DFT results

compound; symmetry; case; functional; remark; result
monoclinic Mo3S2Se3Te; #8; two-dimensional (2D) nanosheet, 1-layer; r2SCAN+D3(BJ); doubtful; hole conductivity effective mass (directional harmonic mean) 6.529 m0
trigonal Ba2Sr3Nb4O15; #156; -; r2SCAN; -; volume 13.8 Å³/atom
orthorhombic Na3Ca2BiO6; #70; -; LDA; doubtful: it includes the strain energy of another functional's geometry; formation energy per atom -2.26 eV atom⁻¹
(110) tetragonal BaCaZn surface; #129; film 10.9 angstroms in thickness; HSEsol; -; electron work function 2.57 eV
InVO4; I41/a; -; HSE06; -; formation energy per atom -2.08 eV atom⁻¹
orthorhombic ScSCl; #59; two-dimensional (2D) nanosheet, 1-layer; SevenNet-0+D3(BJ) (machine-learned potential); -; energy of cleavage 0.18 J m-2
(010) monoclinic KBr2 surface; #12; film 9.8 angstroms in thickness; HSEsol; -; electron affinity 3.74 eV
monoclinic NbW2S4Te2; #8; two-dimensional (2D) nanosheet, 1-layer; HSE06; -; electron work function 5.55 eV